Simulation summary

compound	case	functional	remark	net GPC (Nb, 300 °C) [atoms/nm²]	net GPC (Si, 300 °C) [atoms/nm²]	net GPC (Nb, 400 °C) [atoms/nm²]	net GPC (Si, 400 °C) [atoms/nm²]
thermal NbSi2 ALD on Si-terminated NbSi2(10-12) with Nb(N(CH3)2)5 as the niobium precursor and SiH3CH3 as the subsequent co-reactant	doses: 10 Pa for 2 s then 100 Pa for 10 s, with 5 s purges	a mean-field microkinetic model on r²SCAN+rVV10//rev-vdW-DF2 (worse than guessing on published processes)	this model missed its lab check; growth from the precursor alone may be false; the model has no sink for the precursor's carbon, so any that stays limits growth; saturation is unsure, as dense layers rebuild the surface; no growth of NbSi2, with solid SiC favoured; that may be false, as this functional puts deposition too far uphill; not yet steady	0.00	0.00	0.00	0.0091